Simulation summary

We ran HSE on Ag3 K3 Sb2 in R-3m and found that its a-axis lattice constant is 6.238 Å and its lattice parameter c is 22.86 Å. We ran DD-r2SCANH on a Hf dopant on a Zn site in sphalerite zinc telluride (with 12.5% hafnium) (remark: doubtful: the moment doesn't fit the electron count, so bands are partly filled on this k-mesh) and found that its calculated largest Eg near the Fermi energy is 1.282 eV, its calculated electronic gap between occupied and empty levels is 0.000 eV, its total magnetic moment per cell is 1.5 μ_B and its largest single-site spin moment (m_max) is 0.858 μ_B. When undoped ZnTe (zinc blende, F-43m) is measured, the band gap is 2.25 eV.